{"formula": "Si(100)-(2×1), with one F on each dimer atom", "case": "etch step (*Si)2(*SiF)SiF + H2O(g) → (*Si)2SiF(OH) + *SiHF (H2O breaking the Si-Si dimer bond), 1.18 nm² cell", "xc": "rev-vdW-DF2//r2SCAN+rVV10", "remark": "not checked against measurements", "energy change on adsorption of the intact reactant (negative if bound) [eV]": -0.55}
{"formula": "hexagonal La2O3", "sg": "P-3m1", "case": "Mn on La's site, charge +1, spin 3/2, about Cs symmetry, nucleus: La with 7 O at 2.37 to 2.70 Å, 3.91 Å from the atom with the most spin, mean of 2 alike", "xc": "r2SCAN on HSE06 geometries", "remark": "hardly checked against measurements for such a metal; this charge is never the stable one; the isotropic part lacks core polarization", "A_iso(¹³⁹La) [MHz]": 0.06, "¹³⁹La dipolar hyperfine term A_dip (A∥ = A_iso + 2A_dip) [MHz]": -0.23}
{"formula": "GaN", "case": "O_N-H_i, total magnetic moment 1 μB for q = +1 and 0 μB for q = 0, metastable configuration at q = 0", "xc": "DD-r2SCAN", "remark": "one charge is never the lowest (negative U); the pair isn't bound at some charges", "(0/1+) thermodynamic transition level above the valence band edge [eV]": 3.28, "(0/1+) thermodynamic transition level below the conduction band edge [eV]": 0.41}
{"formula": "V at the coincidence interface of Ru(0001) with β-Si3N4(0001)", "case": "substituting for Ru 0.9 Å from the interface plane, one solute atom per 1.58 nm², matched at 25:3 surface cells, rotated by 30°, Si3N4 strained by 2.6% and 2.6%", "xc": "r2SCAN", "remark": "not checked against measurements; an idealized interface, with no sites tried inside the Si3N4", "E_seg vs. substitutional solute in bulk Ru (E_seg < 0: segregation favored) [eV]": -0.56}
{"formula": "Pca2_1 Hf0.5Zr0.5O2(111) ferroelectric capacitor with Pt(111) electrodes under short-circuit boundary conditions", "case": "6 cation planes thick, ordered alloy, fcc Pt strained to fit the film, abrupt single-domain model, polarization counted from cubic fluorite, with 1 O added for each outermost cation at its top interface, polarized away from the top interface", "xc": "PBEsol on r2SCAN+rVV10 geometries", "remark": "not checked against measurements; an electrode reconstructed; an energy is sensitive to the k-mesh; an electrode reconstructed in the reference capacitor; includes any change in the interface's reconstruction", "oxidation energy of the stoichiometric interface (relative to O2 at 0 K, uncorrected) [eV per O added]": -0.60}
{"formula": "NH3(ads) → NH2(ads) + H(ads) on chd-precovered (1.2 nm⁻²) Ru(10-15)", "case": "1.69 nm² cell, chd: 1,3-cyclohexadiene", "xc": "optB88-vdW//rev-vdW-DF2", "remark": "the same calculation in rev-vdW-DF2 missed its lab check on clean surfaces' barriers; the clean surface's cell may differ in width", "ΔE_a,app (covered − clean), with gas-phase reference states [eV]": 0.38}
{"formula": "surface-bound O atom on a slab of NiSi(010) with Ni and Si in the top layer", "case": "b<a<c axes, O at 1.7 atoms per nm², energetically preferred site", "xc": "r2SCAN+rVV10 on rescaled rev-vdW-DF2 geometries", "remark": "the same calculation in rev-vdW-DF2 missed its lab check on pure metals", "oxygen chemisorption energy (gas reference: H2O minus H2, exothermic negative) [eV]": -1.27}
{"formula": "gas-phase dissociative ionization e⁻ + AsMe2(NHtBu) → AsMe2⁺ + NHtBu + 2 e⁻", "xc": "PBE0-D3(BJ)//ωB97X-D3(BJ)", "remark": "not checked against measurements", "0 K thermochemical limit for the reaction [eV]": 10.47}